First-principles data

rhombohedral MgO6Sc2Zn2 (R3m, rhombohedral) by SevenNet-l3i5 (machine-learned potential) => E_form -2.55 eV atom⁻¹
chalcopyrite MgN2Si by HSE06 => E_form -1.22 eV atom⁻¹
monoclinic S3SeSr6Te2 (C2, monoclinic) by HSE06 => E_form -2.14 eV atom⁻¹
tetragonal BeN2OSr3 (P4/mmm, tetragonal) by PBEsol => E_form -1.43 eV atom⁻¹
orthorhombic CLaNi2Sb (Cmcm, orthorhombic) by HSE06 => E_form -0.33 eV atom⁻¹
trigonal CdSeTe2Zn2 (P3m1, trigonal) by PET-OMat-S+D3(BJ) (machine-learned potential) => E_form -0.40 eV atom⁻¹
tetragonal Al2Sc2Zr (I4/mmm, tetragonal) by LDA (remark: doubtful: it includes the strain energy of another functional's geometry) => E_form -0.18 eV atom⁻¹
CdIn2SiO6 (R-3) by HSE06 => E_form -1.74 eV atom⁻¹
scheelite SrWO4 (I41/a) by LDA => E_form -2.96 eV atom⁻¹; vs measured: formation enthalpy -398.3 kcal/mol, or -2.879 eV/atom (298 K)
Sr2GaO3H (I4mm) by LDA (remark: doubtful: it includes the strain energy of another functional's geometry) => E_form -2.37 eV atom⁻¹
rhombohedral Ba2Mn2O8Sr (R-3m, rhombohedral) by r2SCAN => E_form -2.55 eV atom⁻¹
tetragonal PtScZn (I4mm, tetragonal) by SCAN (remark: doubtful: it includes the strain energy of another functional's geometry) => E_form -1.01 eV atom⁻¹
monoclinic In2Na2SeTe3 (C2, monoclinic) by LDA => E_form -0.58 eV atom⁻¹
tetragonal GaSb3Ti2 (P-4m2, tetragonal) by AM05 (remark: doubtful: it includes the strain energy of another functional's geometry) => E_form -0.45 eV atom⁻¹
HfSn2S4Se2 (Cm) by HSE06+D3(BJ) => E_form -0.91 eV atom⁻¹
rhombohedral AlBiLiO6Sc (R3, rhombohedral) by WC => E_form -2.25 eV atom⁻¹
trigonal Ag2PbS2 (P-3m1, trigonal) by r2SCAN => E_form -0.32 eV atom⁻¹
Sc8SiC5 (I-4) by r2SCAN => E_form -0.61 eV atom⁻¹
Mg6TlGaN (F-43m) by optPBE-vdW => E_form -0.27 eV atom⁻¹
Mn3NZn antiperovskite by HSE06 => E_form -0.19 eV atom⁻¹
AlB2-type B2Y (P6/mmm, hexagonal) by PBEsol => E_form -0.64 eV atom⁻¹
Zr3AgAl3Si2 (P-62m) by LDA => E_form -0.60 eV atom⁻¹
monoclinic GaK2O4Y (P2/m, monoclinic) by r²SCAN+rVV10 => E_form -2.43 eV atom⁻¹
trigonal Hf2LiN3 (P-3m1, trigonal) by LDA (remark: doubtful: it includes the strain energy of another functional's geometry) => E_form -2.10 eV atom⁻¹